zinc-blende CdS (F-43m, cubic), Pd substituting for Cd by DD-RSH-CAM (remark: less sure for a partly filled d or f shell) → (0/1-) acceptor level above the valence band 1.87 eV, (0/1-) acceptor level below the conduction band 0.81 eV